Computed values

Crystal, Symmetry, Method, Result
TeAsBr, C2/m, PET-OMat-S+D3(BJ) (machine-learned potential), volume per atom 28.1 A^3/atom
TaWO5, C2/c, GGA-PBEsol, mean distance d_avg of the 4 nearest atoms from the Ta site 1.852 Å